Crystal  Case  Method  Remark  Magnetic moment of Be [μB]  Distance from Be to its nearest atom [Å]
Be on Ru's site in amorphous Ru72B28  mean over sites  r²SCAN  a learned potential made the glass  0  2.15
amorphous Ni<sub>60</sub>Nb<sub>40</sub> with one Nb atom replaced by Be  mean value over the sites sampled  r²SCAN  a learned potential made the glass  0  2.42